Calculated properties

GFN1-xTB (tight binding) run on InGa4P5 (indium gallium phosphide) in R3m finished: K0 = 71 GPa
PET-MAD-S 1.6 (machine-learned potential) run on InGa2Bi3 intermetallic in P3m1 finished: K0 = 39 GPa
SevenNet-0 (machine-learned potential) run on Pb2HfTiO6 in P4mm finished: K0 = 100 GPa
optB88-vdW run on TiN (titanium nitride), lattice fixed to that of HfN finished: K0 = 107 GPa [lab value: unstrained TiN (rock salt (B1), Fm-3m): bulk modulus 288 GPa]
EAM (force field) run on Fe2CoNi intermetallic in P2/m finished: K0 = 148 GPa
PET-OMat-S (machine-learned potential) run on Cd3Mg3SeTe5 in Cm finished: K0 = 36 GPa
LDA run on antifluorite Na2Se finished: K0 = 29 GPa
PBE run on MgIn3 intermetallic in P4/mmm, P4/mmm symmetry prior to optimization finished: K0 = 36 GPa
SevenNet-0 (machine-learned potential) run on YTaO4 (yttrium tantalum oxide) in Cmmm finished: K0 = 164 GPa
PET-OMat-S (machine-learned potential) run on RhCo3 intermetallic in R-3m finished: K0 = 187 GPa
PBE run on NaSrIn3P4 (sodium strontium indium phosphide) in P-43m finished: K0 = 44 GPa
r²SCAN run on GeCuPF in P4/mmm finished: K0 = 89 GPa
SevenNet-l3i5 (machine-learned potential) run on KLaRu2O6 (potassium lanthanum ruthenium oxide) in P4/mmm finished: K0 = 167 GPa
GFN1-xTB (tight binding) run on Ge9Si in R3m finished: K0 = 69 GPa
PET-OMAD-S (machine-learned potential) run on Li2MgSb (lithium magnesium antimonide) in P4/mmm, lattice fixed to that of Li2MgBi finished: K0 = 29 GPa
PBE run on cubic InN finished: K0 = 112 GPa [lab value: InN (wurtzite, P63mc): bulk modulus 125.5 GPa (X-ray diffraction)]
LDA run on ZrNb3O8 (zirconium niobium oxide) in Cmmm finished: K0 = 254 GPa
MACE-MPA-0 (machine-learned potential) run on VFe3N (vanadium iron nitride) in Pm-3m finished: K0 = 202 GPa
r²SCAN run on beta-Ti finished: K0 = 101 GPa [lab value: bulk modulus 89.6 GPa (β, adiabatic, just above the transformation temperature to the β-phase)]
PBE run on In2MoO6 in P42/mnm finished: K0 = 162 GPa
MACE-MPA-0 (machine-learned potential) run on wurtzite GaN in P63mc, on the lattice of AlN finished: K0 = 226 GPa [lab value: GaN (wurtzite, P63mc): bulk modulus 187 GPa (high-pressure X-ray diffraction)]
MACE-MPA-0 (machine-learned potential) run on TiCuAl2 intermetallic in P4/mmm finished: K0 = 127 GPa
MACE-MPA-0+D3(BJ) (machine-learned potential) run on BAl2As2Sb in Imm2 finished: K0 = 87 GPa
SevenNet-l3i5 (machine-learned potential) run on KLaHf2Se6 (potassium lanthanum hafnium selenide) in P4/mmm finished: K0 = 64 GPa
Tersoff (force field) run on Ge3Si7 in R3m finished: K0 = 91 GPa
SevenNet-0 (machine-learned potential) run on Nb2S5 in Pmmn finished: K0 = 55 GPa
PBE run on ScAlN2 (scandium aluminum nitride) in P3m1 finished: K0 = 157 GPa
optB86b-vdW run on Ag finished: K0 = 107 GPa [lab value: bulk modulus 103.6 GPa (single crystal, from (C11+2C12)/3, ultrasonic)]
LDA run on In3GaSb4 (indium gallium antimonide) in P-43m finished: K0 = 50 GPa
PET-OMAD-S (machine-learned potential) run on TiW6 in Fmmm finished: K0 = 257 GPa
PET-MAD-S 1.6 (machine-learned potential) run on GaInAsSb in Pmm2 finished: K0 = 51 GPa
SevenNet-0 (machine-learned potential) run on Ca2ZnO3 (calcium zinc oxide) in P-6m2 finished: K0 = 90 GPa